Formula	Case	Method	Shortest bond from adsorbate Cl to surface O [Å]	Shortest hydrogen bond (O-H···Cl, from the surface's H to the acceptor) [Å]
atomic Cl adsorbed on GaN(10-10), with one OH on each top Ga and one H on each top N	coverage 1.01 per nm²	r²SCAN+rVV10	2.37	2.36